At the r2SCAN molecular dynamics level, the recoil ejection of AlF from the surface of clean Al(110) + 8.9 F/nm² (kick along the outward normal to the group AlF as a whole with ligands that it shared with its neighbours, which has 7 Al-Al and 1 F-Al bonds to the surface and whose Al lies 4.31 Å below the highest atom, 0.90 nm² cell at 0 K, one trajectory after a recoil of 6.032 eV) shows a kinetic energy of the AlF along the normal (at 206.67 fs) of 0.09 eV, a kinetic energy of the AlF along the normal (at 321.09 fs) of 0.02 eV, a kinetic energy of the AlF along the normal (at 422.43 fs) of 0.16 eV, a kinetic energy of the AlF along the normal (at 474.73 fs) of 0.30 eV, a kinetic energy of the AlF along the normal (at 517.23 fs) of 0.34 eV and a kinetic energy of the AlF along the normal (at 559.73 fs) of 0.45 eV.